DFT results

According to r²SCAN, the 121Sb Mössbauer spectrum of Ti5PtSb2 in I4/mcm has a Sb isomer shift relative to InSb of 2.21 mm/s, a Sb Mössbauer quadrupole coupling constant e²qQ of -6.09 mm/s, an electric field gradient (EFG) V$_{zz}$ at antimony nuclei of 13.9 ×10²¹ V/m² and an EFG asymmetry parameter η at the Sb site of 0.66. At the r²SCAN level, CaCo$_{2}$Ga$_{9}$ in P6/mmm shows an unscreened Drude plasma energy of 3.48 eV, a smallest eigenvalue of the unscreened plasma frequency tensor of 3.27 eV, a lowest plasmon excitation energy of 14.50 eV, a solar absorptance at zero transmittance of 42 %, a visible transmittance T$_{vis}$ at a film thickness of 10 nm of 13 % and a spectral width of the hyperbolic regime of 0.00 eV. According to r²SCAN, HfZrMnRu in P4mm has a Hf 5d partial density of states at the Fermi level per eV per Hf atom of 0.56, a Zr 4d partial density of states at the Fermi level per eV per Zr atom of 0.58, a Mn 3d partial density of states at the Fermi level per eV per Mn atom of 0.88 and a Ru 4d partial density of states at the Fermi level per eV per Ru atom of 0.42. At the r2SCAN+rVV10 level, SrPTe$_{3}$ in P2$_{1}$/c shows an E(VB) − E(VB−1) of 0.00 eV. According to r²SCAN, Sr$_{3}$Pd$_{2}$Ga$_{9}$ in Immm has a N(E$_{F}$) of 0.35 per eV per atom. At the r²SCAN level, La3Cr2C6 in P63/m shows a max. atomic-sphere spin moment m$_{s}$ of 2.15 Bohr magnetons and an energy difference E$_{non}$-AM − E$_{AM}$ between the most stable non-altermagnetic and altermagnetic orders of -25 meV per magnetic atom. According to r²SCAN, Ca5CuAg4 in P4/mmm has an unscreened Drude plasma energy of 6.25 eV, a lowest plasmon excitation energy of 10.26 eV, a Q$_{LSP}$ (−ε′/ε″) at 633 nm of 1.1, a solar absorptance at zero transmittance of 29 %, a visible transmittance T$_{vis}$ at a film thickness of 10 nm of 51 % and a spectral width of the hyperbolic regime of 0.00 eV. According to r2SCAN+rVV10, K$_{4}$NaPa$_{3}$Se$_{8}$ in R$\bar{3}$m has a Pa spin moment magnitude (with SOC) of 1.02 Bohr magnetons and a total m$_{s}$ (with SOC) of 3.75 μB per formula unit.